Calculated properties

| crystal | symmetry | case | theory | remark | result |
|---|---|---|---|---|---|
| eta2-CuAl | - | substitutional gallium impurity at the copper site (site 2 of 3), x_Ga = 6.67% | HSE06 | - | average DOS within approximately ±0.4 eV of the Fermi level 0.190 states/eV per atom |
| TiMn3Ir2Al2 | P-4m2 | Mo substituting for Mn (14-fold site), 1 in 12 | r2SCAN | doubtful | average DOS within approximately ±0.4 eV of the Fermi level 0.668 states/eV per atom; near-E_F spin polarization -41.81 %; total spin moment per cell 35.77 μ_B; largest local spin magnetic moment μ_spin 3.525 μ_B |
| MoFePt14 | P4/mmm | - | HSE06 | - | average DOS within approximately ±0.4 eV of the Fermi level 0.603 states/eV per atom; near-E_F spin polarization -18.83 %; largest local spin magnetic moment μ_spin 3.835 μ_B |
| Bi2AuSb | R-3m | neutral bismuth-site vacancy, 28 atoms per supercell | HSE12 | - | average DOS within approximately ±0.4 eV of the Fermi level 0.397 states/eV per atom |
| Al4InZn3Sr2 | P-4m2 | neutral aluminum-site vacancy (site 1 of 3), 30 atoms per supercell | HSE06 | - | average DOS within approximately ±0.4 eV of the Fermi level 0.320 states/eV per atom |
| AlNi3YB | P6/mmm | neutral nickel antisite on the boron site, 36 atoms per supercell | r²SCAN+rVV10 | - | average DOS within approximately ±0.4 eV of the Fermi level 0.524 states/eV per atom |
| Cu4Pt5Mo | P4/mmm | substitutional palladium impurity at the platinum site (site 2 of 3), x_Pd = 20% | r²SCAN+SOC | - | average DOS within approximately ±0.4 eV of the Fermi level 0.796 states/eV per atom |
| Al4NiPtIr2 | P4mm | substitutional ruthenium impurity at the iridium site (8-fold site), 1 out of 8 | r2SCAN | - | average DOS within approximately ±0.4 eV of the Fermi level 0.290 states/eV per atom |
| nickel aluminum oxide | I41/amd | substitutional beryllium impurity at the aluminum site, 1 out of 8 | TM | - | average DOS within approximately ±0.4 eV of the Fermi level 0.359 states/eV per atom; near-E_F spin polarization -100 %; total spin moment per cell 9 μ_B; largest local spin magnetic moment μ_spin 1.734 μ_B |
| 1T-titanium ditelluride | - | substitutional germanium impurity at the titanium site, x_Ge = 5.56% | r²SCAN-L | - | average DOS within approximately ±0.4 eV of the Fermi level 0.460 states/eV per atom |
| NbZr5Hf2N8 | P2/m | neutral nitrogen-site vacancy (next to 2 Hf and 4 Zr), 32 atoms per supercell | r2SCAN | - | average DOS within approximately ±0.4 eV of the Fermi level 0.325 states/eV per atom |
| In2Cu9Mg | C2/m | neutral carbon interstitial, 36 atoms per supercell | r2SCAN | - | average DOS within approximately ±0.4 eV of the Fermi level 0.326 states/eV per atom |
| NiCoTaSi3 | R3m | - | r²SCAN+SOC | - | average DOS within approximately ±0.4 eV of the Fermi level 0.216 states/eV per atom |
| AgTiZr | P4/nmm | - | HSE06 | - | average DOS within approximately ±0.4 eV of the Fermi level 0.553 states/eV per atom; Hill-averaged shear modulus G_H 47.81 GPa; VRH-averaged elastic modulus E 125.8 GPa; elastic tensor component C11 148.8 GPa; elastic tensor component C12 109.6 GPa; elastic tensor component C13 79.96 GPa |
| Ni2PtB | Cmcm | neutral oxygen interstitial, 24 atoms per supercell | HSE06 | - | average DOS within approximately ±0.4 eV of the Fermi level 0.334 states/eV per atom |
| Sn2NiSrGe | I4mm | neutral germanium-site vacancy, 25 atoms per supercell | PBEsol | - | average DOS within approximately ±0.4 eV of the Fermi level 0.387 states/eV per atom |